Calculations on a surface Pt atom (bonded to H and 9 Pt, and to As of the adsorbate; 0.1 Å above the adsorbate-free surface's top heavy atom) beside reacted AsH3 (split into As (on Pt) and 3 × H (on Pt)) on bare Pt(111) (coverage 0.94 per nm²) with r2SCAN on r2SCAN+rVV10 geometries (remark: other products may be lower) yield a Bader charge on Pt in the ground state of -0.11 e and a Bader charge on core-ionised Pt, counting the hole's positive charge of -0.02 e. Calculations on Pt migration by the vacancy mechanism in WC in P-6m2 (on C's site, paired with a vacancy of C) with r2SCAN yield a Bader charge of Pt in the lowest-energy configuration of -0.87 e, a magnetic moment of the platinum atom in the minimum-energy configuration of 0 μ_B, a defect-induced volume change upon relaxation, lowest-energy state of 13.2 Å3, a shortest Pt-W distance in the lowest-energy state of 2.40 Å and a shortest Pt-C distance in the lowest-energy state of 2.45 Å. With r2SCAN, we obtain for Pt migration by the interstitial mechanism in Mo2N in I41/amd a Bader charge of Pt in the lowest-energy configuration of -0.97 e, a magnetic moment of the platinum atom in the minimum-energy configuration of 0 μ_B, a defect-induced volume change upon relaxation, lowest-energy state of 21.9 Å3, a shortest Pt-Mo distance in the lowest-energy state of 2.37 Å and a shortest Pt-N distance in the lowest-energy state of 2.83 Å.